Simulation summary

DFT (PBEsol) run on HgRb₂F₆ (Fm-3m, cubic) (remark: without LO-TO splitting) finished: ω_max(Γ) = 461 cm⁻¹